DFT results

monoclinic Al1 As2 Ga1 In2 P2 (C2) | SevenNet-0 (machine-learned potential) | bulk modulus K: 61 GPa
UNi2As2 (P4/nmm), (100) surface, 4.1 Å film | BEEF-vdW | density of states within about 0.2 eV of the Fermi energy: 1.305 states/eV per atom | spin polarization near the Fermi level: 48.95 % | largest on-site spin moment: 2.054 μ_B
tetragonal Al1 Ga4 La5(101) surface (P4/mmm), 10.9 Å thick | PBEsol | WF: 3.2 eV
rhombohedral Au1 Br1 Ca2 O2(112̄0) surface (R3̄m), 9.4 Å thick | PBEsol | ionisation energy: 4.2 eV
Hf2Nb4CN5 (P3m1), neutral N vacancy (site 1 of 5), 48-atom cell, from the pure elements | r2SCAN | E_f: 2.8 eV
trigonal Si1 Te3 Y1 (P3̄1m), two-dimensional crystal, layer count 3 | HISS | ionisation energy: 6.4 eV
rhombohedral Mo2 V3 (R3̄m), neutral vacancy on the vanadium sublattice (v_V) (next to 7 Mo and 7 V), simulation box of 35 atoms | HSE06 | density of states within about 0.4 eV of the Fermi energy: 0.702 states/eV per atom
IrSn4 (P4/nbm) | PET-OMAD-S (machine-learned potential) | bulk modulus K: 79 GPa
tetragonal Cu2 V1(001) surface (I4/mmm), 11.3 Å thick | AM05 (remark: doubtful: it includes the strain energy of another functional's geometry) | specific surface energy: 2.2 J/m^2
trirutile Ta₂VO₆, Te at the Ta position (Te_Ta), Te doping level: 12.5% | r2SCAN+D3(BJ)-ATM (remark: not the ground state) | net spin magnetic moment per cell: 11 μ_B | largest on-site spin moment: 2.123 μ_B
rhombohedral In2 Mg1 O6 Sn1 (R3), neutral vacancy on the Mg sublattice (V_Mg), simulation box of 40 atoms | GAM | theoretical widest gap in the density of states around EF: 1.546 eV | theoretical HOMO-LUMO energy gap ΔEHL: 0.073 eV
orthorhombic Co1 Sn1 Zn1(010) surface (Ama2), 8.1 Å thick | PBEsol | specific surface energy: 1.4 J/m^2
Ca6NbO8 (I4/mmm), neutral Nb interstitial, 30-atom cell | r2SCAN | density of states within about 0.4 eV of the Fermi energy: 0.338 states/eV per atom
ScSbO4 (I41md), neutral Sc vacancy, 24-atom cell | r2SCAN | net spin magnetic moment per cell: 3 μ_B | largest on-site spin moment: 0.705 μ_B
orthorhombic Ge2 Pb1 Si5 (Fmm2) | TASK | hole effective mass mh* harmonically averaged over directions: 0.152 m₀ | median optical excitation energy: 4.125 eV
Na3BS3 (C2/c), neutral B vacancy, 28-atom cell, from the pure elements | PBEsol | E_f: 2.6 eV
tetragonal Mn1 Pt8 (I4/mmm), neutral antisite Mn on the Pt sublattice (Mn_Pt) (next to 1 Mn and 11 Pt), Pt-rich environment, 27 atoms per supercell | r2SCAN | E_f: 0.7 eV
monoclinic Cd2 Pb4 Se5 Te1 (C2) | r2SCAN | V/N: 28 Å³ per atom
tetragonal As1 B1 Ba1 Ir2 (I4mm) | PBEsol | density of states within about 0.4 eV of the Fermi energy: 0.325 states/eV per atom
SrCo2O3 (Cmmm) | PBEsol (remark: doubtful: it relaxed to a cell whose proportions differ from the given one's by over 8%) | net magnetic moment μ: 0.5 Bohr magnetons per atom
tetragonal Co1 Fe6 Ni5 (P4/mmm), Ir at the Co position (Ir_Co), substituted fraction x = 1/4 | PBEsol | density of states within about 0.4 eV of the Fermi energy: 0.978 states/eV per atom | spin polarization near the Fermi level: -14.10 % | net spin magnetic moment per cell: 76.56 μ_B | largest on-site spin moment: 2.604 μ_B
monoclinic Al3 Cu4 Ir3 (P2/m) | PET-OMat-S (machine-learned potential) | shear modulus (VRH average): 58.82 GPa | Young's modulus E in the Hill approximation: 156.2 GPa | Poisson's ratio (Hill): 0.328 | polycrystalline longitudinal elastic wave velocity vl: 4.605 km s⁻¹ | vt (polycrystal): 2.332 km s⁻¹ | Debye temperature from elastic wave velocities: 322.9 K
tetragonal Al1 Na1 Se2 (I4̄2d), Cl at the Se position (Cl_Se), substituted fraction x = 1/16 | r2SCAN | net spin magnetic moment per cell: 1 μ_B | largest on-site spin moment: 0.149 μ_B
monoclinic Sb2 Te5 (C2/m), two-dimensional crystal, layer count 2 | HISS+SOC | ionisation energy: 5.3 eV
2H-CuAlO₂ (P6₃/mmc), Pb at the Al position (Pb_Al), Pb doping level: 12.5% | HSE06 | theoretical HOMO-LUMO energy gap ΔEHL: 0.000 eV
Ti4RuAg (P4/mmm), (110) surface, 4.2 Å film | r2SCAN | density of states within about 0.2 eV of the Fermi energy: 1.341 states/eV per atom
tetragonal Ge1 La1 Ru2 Si1 (I4mm) | r2SCAN+SOC | density of states within about 0.2 eV of the Fermi energy: 0.403 states/eV per atom
tetragonal Br2 Cl4 K2 Mn1 (I4/mmm) | HSE06 | largest on-site spin moment: 3.319 μ_B
tetragonal Au1 In4 Ti5 (P4/mmm), neutral H in an interstitial position (Hᵢ), simulation box of 40 atoms | r2SCAN | density of states within about 0.4 eV of the Fermi energy: 0.793 states/eV per atom
cubic O1 Ti3 Zn2(001) surface (P4₁32), 10.1 Å thick | PBEsol | WF: 3.8 eV
tetragonal Ga2 Mo2 Ti1(101) surface (P4/mbm), 9.1 Å thick | PBEsol (remark: doubtful: the cells may differ in a second way, such as a distortion that only some of them made, so their differences needn't come from the stated change) | WF: 4.0 eV
hexagonal Fe5 Ge3 (P6₃/mcm), Ni at the Fe position (Ni_Fe) (8-fold site), substituted fraction x = 1/20 | optB86b-vdW | density of states within about 0.4 eV of the Fermi energy: 0.968 states/eV per atom | spin polarization near the Fermi level: -58.06 % | net spin magnetic moment per cell: 36.01 μ_B | largest on-site spin moment: 2.294 μ_B